An In atom (with a share of the trapped electrons; neighbours O at 2.12, 2.13, 2.15 and 2.35 Å; nearest metal Zn at 3.00 Å; 2.68 Å from the defect) at interstitial H (charge -1; as a hydroxyl; nearest metals In at 2.6 Å, In at 2.7 Å, In at 2.7 Å, In at 2.8 Å and In at 2.9 Å) in amorphous In-Ga-Zn-O (In:Ga:Zn = 10:1:1) was studied in LAK ΔSCF on r2SCAN geometries (remark: not checked against measurements; a learned potential made the glass; it may ionize in a larger cell; metals trap two of the electrons, and in HSE06 such forms are almost never as stable as charge +1; without the cell's charged background, about 0.2 eV higher per unit of positive charge), where its In 3d chemical shift in binding energy, referenced to the average of all In sites in the defect-free film equals -0.11 eV.